First-principles data

Task: estimate the GGA-PBEsol result for Fe3GaTe2 (P63/mmc).
Answer: density 7.33 g/cm^3, E_hull (compound itself excluded from the hull) 48 meV atom⁻¹ and N(EF) 0.42 per eV per atom